formula  symmetry  system  theory  result
La2RuPt3P4  P-4m2  Sc atom occupying a La lattice site, substituted fraction x = 1/8  r²SCAN+SOC  DOS within ~0.4 eV of EF 0.431 states/eV per atom
FeNiAu2  P4mm  neutral Au vacancy (next to 8 Au, 1 Fe and 4 Ni), 32-atom supercell  r2SCAN meta-GGA  DOS within ~0.4 eV of EF 0.649 states/eV per atom; near-EF spin polarization -58.30 %; largest local spin magnetic moment μ_spin 3.216 μB